compound & symmetry & case & theory & remark & result \\
\hline
PbInSb & P6$_{3}$mc, no. 186 & (0001) in-plane biaxial strain of +1.5% & GGA-PBEsol & - & energy relative to the unstrained cell 2.596 meV/atom; mean in-plane stress, positive in tension 0.814 GPa \\
Mg$_{3}$Au$_{4}$Mn & I4/mmm, no. 139 & ε$_{biax}$ = +2.25% in the (001) plane, all other strains zero & GGA-PBEsol & doubtful & energy relative to the unstrained cell 10.71 meV/atom \\
wolframite-type WMgO$_{4}$ & - & +1.5% [100] uniaxial strain & PET-OMAD-S+D3(BJ) (machine-learned potential) & - & energy relative to the unstrained cell 1.153 meV/atom; uniaxial stress, positive in tension 2.303 GPa \\
rhombohedral NbKO$_{3}$ & R3m, no. 160 & +1.5% shear deformation between [11$\bar{2}$0] and [1$\bar{1}$00] & r2SCAN meta-GGA & - & energy relative to the unstrained cell 0.672 meV/atom; shear stress 1.090 GPa \\
Hg3ZnS2Te2 & P3m1 & -2.4% biaxial strain in the (0001) plane & Stillinger-Weber (force field) & - & energy relative to the unstrained cell 8.798 meV/atom; mean in-plane stress, positive in tension -2.246 GPa \\
WVTa$_{2}$N$_{4}$ & P3m1, no. 156 & (0001) in-plane biaxial strain of -1.2% & PET-OMat-S (machine-learned potential) & - & energy relative to the unstrained cell 6.885 meV/atom; mean in-plane stress, positive in tension -9.315 GPa \\
Al$_{2}$CuNiIr$_{2}$ & P4mm, no. 99 & -3.6% [110] uniaxial strain & MACE-MPA-0 (machine-learned potential) & - & energy relative to the unstrained cell 12.88 meV/atom; uniaxial stress, positive in tension -8.507 GPa \\
Sr2Ta2O7 & Cmc21 & +1.5% uniaxial strain along [010] & GGA-PBEsol & - & energy relative to the unstrained cell 1.306 meV/atom; uniaxial stress, positive in tension 2.355 GPa \\
MoAgCl6 & R-3 & +2% uniaxial strain along [1-100], other dimensions held & PET-OMat-S (machine-learned potential) & - & energy relative to the unstrained cell 0.545 meV/atom; uniaxial stress, positive in tension 0.325 GPa \\
EuHCl & P4/nmm, no. 129 & +1% [110] uniaxial strain & PET-OMat-S (machine-learned potential) & - & energy relative to the unstrained cell 0.380 meV/atom; uniaxial stress, positive in tension 0.636 GPa \\
In5GaP4Sb2 & Cm & -1.6% biaxial strain in the (001) plane & PET-OMat-S (machine-learned potential) & - & energy relative to the unstrained cell 3.917 meV/atom; mean in-plane stress, positive in tension -1.425 GPa \\
Ruddlesden-Popper TiSr$_{2}$O$_{4}$ & I4/mmm, no. 139 & +4.5% shear deformation between [110] and [001] & GGA-PBEsol & - & energy relative to the unstrained cell 5.976 meV/atom; shear stress 3.181 GPa \\
Hg$_{2}$Cd$_{3}$S$_{5}$ & Imm2, no. 44 & ε$_{biax}$ = +1.5% in the (001) plane, all other strains zero & GGA-PBEsol & - & energy relative to the unstrained cell 3.846 meV/atom; mean in-plane stress, positive in tension 1.797 GPa \\
Cu$_{2}$MgO$_{3}$ & Pmmn, no. 59 & uniaxial strain ∥ [100]: +1%, transverse dimensions constant & GGA-PBEsol & - & energy relative to the unstrained cell 0.802 meV/atom; uniaxial stress, positive in tension 3.122 GPa \\
AlSc$_{3}$N$_{4}$ & P2/m, no. 10 & (100) in-plane biaxial strain of +0.75% & r2SCAN meta-GGA & - & energy relative to the unstrained cell 1.578 meV/atom; mean in-plane stress, positive in tension 3.428 GPa \\
TlCu2InCl6 & R-3 & -2.25% uniaxial strain along [11-20], other dimensions held & PET-OMat-S (machine-learned potential) & - & energy relative to the unstrained cell 1.558 meV/atom; uniaxial stress, positive in tension -0.734 GPa \\
ZnCa & Cmcm, no. 63 & +3.6% shear deformation between [100] and [010] & PET-OMat-S (machine-learned potential) & - & energy relative to the unstrained cell 1.901 meV/atom; shear stress 0.634 GPa \\
ullmannite-type BiIrS & - & -1.2% [001] uniaxial strain & r2SCAN meta-GGA & - & energy relative to the unstrained cell 2.193 meV/atom; uniaxial stress, positive in tension -3.005 GPa \\
kyanite (Al$_{2}$SiO$_{5}$) & - & -0.8% [100] uniaxial strain & rigid-ion Morse (force field) & - & energy relative to the unstrained cell 0.569 meV/atom; uniaxial stress, positive in tension -2.530 GPa \\
Ga$_{2}$Sr & P6/mmm, no. 191 & +1.5% [1$\bar{1}$00] uniaxial strain & MACE-MPA-0 (machine-learned potential) & - & energy relative to the unstrained cell 1.622 meV/atom; uniaxial stress, positive in tension 1.311 GPa \\
GaIn$_{3}$As$_{2}$Sb$_{2}$ & Amm2, no. 38 & ε$_{biax}$ = +2% in the (010) plane, all other strains zero & r2SCAN meta-GGA & - & energy relative to the unstrained cell 8.620 meV/atom; mean in-plane stress, positive in tension 2.203 GPa \\
MoSe2 & C2/m & +1.5% biaxial strain in the (100) plane & DFT-LDA & - & energy relative to the unstrained cell 5.153 meV/atom; mean in-plane stress, positive in tension 2.727 GPa \\
Ag$_{2}$GeSiTe$_{4}$ & Fmm2, no. 42 & +2% [001] uniaxial strain & r2SCAN meta-GGA & - & energy relative to the unstrained cell 0.949 meV/atom; uniaxial stress, positive in tension 0.527 GPa \\
cubic Hf$_{3}$N$_{4}$ & I$\bar{4}$3d, no. 220 & (110) in-plane biaxial strain of +3% & GGA-PBEsol & - & energy relative to the unstrained cell 25.01 meV/atom; mean in-plane stress, positive in tension 11.39 GPa \\
cubic antiperovskite SnSr$_{3}$O & - & ε$_{biax}$ = -3% in the (001) plane, all other strains zero & DFT-LDA & - & energy relative to the unstrained cell 21.21 meV/atom; mean in-plane stress, positive in tension -4.873 GPa \\
GaFe$_{6}$Ge & P4/mmm, no. 123 & (001) in-plane biaxial strain of +1.5% & SevenNet-0 (machine-learned potential) & - & energy relative to the unstrained cell 2.381 meV/atom; mean in-plane stress, positive in tension 2.064 GPa \\
double perovskite ZnUBa$_{2}$O$_{6}$ & - & (001) in-plane biaxial strain of +4.5% & r2SCAN+rVV10 & - & energy relative to the unstrained cell 26.52 meV/atom; mean in-plane stress, positive in tension 5.835 GPa \\
Ta2Cr2AlC3 & P63/mmc & -1% biaxial strain in the (0001) plane & PET-OMat-S (machine-learned potential) & - & energy relative to the unstrained cell 3.460 meV/atom; mean in-plane stress, positive in tension -4.831 GPa \\
Zn$_{3}$Hg$_{3}$CdTe$_{7}$ & R3m, no. 160 & (0001) in-plane biaxial strain of -2.4% & r2SCAN meta-GGA & - & energy relative to the unstrained cell 9.872 meV/atom; mean in-plane stress, positive in tension -2.023 GPa \\
HgAl2Po4 & I-4 & +3% biaxial strain in the (001) plane, other dimensions held & GGA-PBEsol & - & energy relative to the unstrained cell 10.39 meV/atom; mean in-plane stress, positive in tension 1.538 GPa \\
TiHfGe$_{2}$O$_{8}$ & Imm2, no. 44 & (001) in-plane biaxial strain of +1.5% & BEEF-vdW & - & energy relative to the unstrained cell 4.224 meV/atom; mean in-plane stress, positive in tension 4.375 GPa \\
Ga$_{2}$Ag$_{2}$ScSr & P$\bar{3}$m1, no. 164 & +0.75% [0001] uniaxial strain & SevenNet-0 (machine-learned potential) & - & energy relative to the unstrained cell 0.175 meV/atom; uniaxial stress, positive in tension 0.321 GPa \\